When the reaction SiHCl3(g) → SiHCl2* + Cl* (dissociative adsorption) at two neighbouring atoms of a step's edge (bare Si and bare Si) on otherwise hydrogen-covered silicon (001)-(2×1) surface with SB steps in the nonrebonded configuration (A = 4.73 nm² per surface cell) is calculated with transition-state theory on HSE06-D3(BJ)//r2SCAN+rVV10 (remark: r2SCAN+rVV10 missed its lab check on barriers; a higher saddle may lie on the way; a spin crossing wasn't calculated), the log10 of the rate coefficient in s⁻¹ for crossing the barrier out of the adsorbed state at 800 °C is 9.1 and the log10 of the rate coefficient in s⁻¹ for crossing the barrier out of the adsorbed state at 1000 °C is 9.6.

When the reaction O-GaMe2* → O-Ga(CH2)* + CH4 (hydrogen transfer between ligands; following O-H* + GaMe3 → O-GaMe2* + CH4; the grafted Ga is bonded to one O and one OH of the surface) on hydroxylated (101) surface of α-cristobalite SiO2, 4.9 OH nm⁻², all single silanols (A = 1.63 nm² per surface cell) is calculated with transition-state theory on ωB97M-V//r2SCAN+rVV10 with a CCSD(T) cluster correction (remark: not checked against measurements; a lower path may exist), the log10 k (k in s⁻¹) at 100 °C is -38.6, the log10 k (k in s⁻¹) at 200 °C is -27.6, the log10 k (k in s⁻¹) at 300 °C is -20.4 and the log10 k (k in s⁻¹) at 400 °C is -15.4.

We ran transition-state theory on HSE06-D3(BJ)//r2SCAN+rVV10 on the reaction Si3H8(g) + H* → Si2H5* + SiH4(g) (exchange with a surface group; the molecule's Si atom gives one of its own H atoms to the leaving group, and takes the surface's) at a surface Ge atom next to Ge on Si(001)-(2×1):H (A = 2.36 nm² per surface cell) (remark: not checked against measurements) and found that its log10 of the rate coefficient in s⁻¹ for crossing the barrier out of the adsorbed state at 800 °C is 4.2 and its log10 of the rate coefficient in s⁻¹ for crossing the barrier out of the adsorbed state at 1000 °C is 5.5.